Simulation summary

Task: estimate the HISS+SOC result for ordered Cs1.5Rb1.5AuBr2 (C2/m) (remark: doubtful: it includes the strain energy of another functional's geometry).
Answer: mixing energy relative to Rb3AuBr2 and Cs3AuBr2 in the Immm structure 4.078 meV per atom